Computed values

Crystal	Space group	System	Theory	Result
monoclinic ordered Hf0.8Zr0.2S2	C2/m, No. 12	+4.5% [010]/[001] shear strain	GW (G0W0 from PBEsol)	theoretical band gap 1.70 eV
triclinic Zr4ZnCdN	P-1, No. 2	-	HSE06	density of states within about 0.4 eV of the Fermi level 0.555 states/eV per atom
hexagonal titanium(IV) sulfide (TiS2)	P6_3/mmc, No. 194	-	PBEsol+DMFT	largest lasting moment of a d shell in the paramagnet 0.000 μB; largest instantaneous moment of a d shell 1.454 μB; mass enhancement of the quasiparticles 1.057
monoclinic TlNaCdS2	P2/c, No. 13	-	PBEsol	mean distance from the Na site to its 2 nearest neighbours 2.612 Å